First-principles data

- LaBi3O8 (Cm), biaxially strained by +4.5% in the (100) plane, cell otherwise fixed: r2SCAN (remark: doubtful) orientationally averaged effective hole mass (harmonic average) 2.737 m₀, strain energy 36.60 meV per atom
- ordered Ba0.5Sr0.5TiO3 (Pm), uniaxial strain ∥ [010]: +0.75%: PBEsol (remark: doubtful: the cells may differ in a second way, such as a distortion that only some of them made, so their differences needn't come from the stated change) orientationally averaged effective hole mass (harmonic average) 1.153 m₀, strain energy 0.616 meV per atom, uniaxial stress (tension positive) 1.824 GPa
- Pb2ZrTiO6 (Pmm2), -0.75% biaxial strain in the (100) plane: PBE (remark: doubtful) orientationally averaged effective hole mass (harmonic average) 0.572 m₀
- CdMg5S3Te3 (P3m1): LDA orientationally averaged effective hole mass (harmonic average) 0.330 m₀
- Ca2PF (P-3m1): PBEsol orientationally averaged effective hole mass (harmonic average) 0.415 m₀
- monoclinic Ag2CO3, [100]–[010] shear strain: +1.2%: PBE (remark: doubtful) orientationally averaged effective hole mass (harmonic average) 1.158 m₀
- NaFeSn2O6 (C2/c): r2SCAN (remark: not the ground state; doubtful) orientationally averaged effective hole mass (harmonic average) 2.139 m₀
- Ca6BiSbN2 (Fm-3m): LDA (remark: doubtful: the gap is so narrow that the bands may be inverted) orientationally averaged effective hole mass (harmonic average) 0.097 m₀
- Na3As-type Na3Sb: PBEsol orientationally averaged effective hole mass (harmonic average) 0.190 m₀
- Mg6S4TeSe (R3): GLLB-SC orientationally averaged effective hole mass (harmonic average) 0.899 m₀
- ordered Sn0.125Si0.875C (Pm), biaxially strained by +1.5% in the (001) plane, cell otherwise fixed: PBE orientationally averaged effective hole mass (harmonic average) 0.667 m₀, strain energy 7.971 meV per atom, average of the two in-plane principal stresses (tension taken as positive) 7.481 GPa
- BaPbZr2O6 (Pmm2), uniaxial strain ∥ [001]: -0.5%: PBEsol orientationally averaged effective hole mass (harmonic average) 0.686 m₀, strain energy 0.245 meV per atom, uniaxial stress (tension positive) -0.960 GPa
- Hf3TiO8 (P-42m), on the lattice of Hf3ZrO8: revPBE (remark: doubtful) orientationally averaged effective hole mass (harmonic average) 2.672 m₀
- GeSi5C6 (P31m), biaxial ε∥ = +1%, (10-10) plane: GFN1-xTB (tight binding) orientationally averaged effective hole mass (harmonic average) 0.983 m₀, strain energy 3.138 meV per atom, average of the two in-plane principal stresses (tension taken as positive) 4.346 GPa
- ordered W0.5Mo0.5S1.5Se0.5 (P3m1): PBEsol orientationally averaged effective hole mass (harmonic average) 0.769 m₀
- Y2O3 (R-3c), biaxial ε∥ = -1.5%, (0001) plane: GLLB-SC (remark: doubtful) orientationally averaged effective hole mass (harmonic average) 1.860 m₀
- Ca2Mg4AsBi3 (Cm), uniaxial strain ∥ [001]: +2.4%: SCAN orientationally averaged effective hole mass (harmonic average) 0.115 m₀
- MgPb4S3Se2 (Cm), [001]–[010] shear strain: +3%: r2SCAN orientationally averaged effective hole mass (harmonic average) 0.232 m₀, strain energy 2.792 meV per atom, shearing stress 1.127 GPa
- MnSe2O6 (P21/c), uniaxial strain ∥ [001]: -1.5%: LAK orientationally averaged effective hole mass (harmonic average) 2.584 m₀, largest atomic spin magnetic moment 2.888 μ_B
- vaterite CaCO3 (Ama2 model), biaxially strained by +2% in the (001) plane, cell otherwise fixed: PBE (remark: doubtful) orientationally averaged effective hole mass (harmonic average) 3.075 m₀
- WMo3S7Se (P3m1), +2% biaxial strain in the (0001) plane: PBE+D3(BJ) (remark: doubtful: the gap is so narrow that the bands may be inverted) orientationally averaged effective hole mass (harmonic average) 0.786 m₀
- ordered NaTa0.5Nb0.5O3 (R3), [1-100]–[0001] shear strain: +1.5%: PBEsol (remark: doubtful: the k-points may have missed a band edge, or a crossing of bands) orientationally averaged effective hole mass (harmonic average) 2.540 m₀
- ordered Cd0.2Zn0.8S (R3m), uniaxial strain ∥ [0001]: -1%: PBEsol orientationally averaged effective hole mass (harmonic average) 0.514 m₀, strain energy 0.791 meV per atom, uniaxial stress (tension positive) -1.134 GPa
- InAlBN3 (P3m1): AM05 orientationally averaged effective hole mass (harmonic average) 0.548 m₀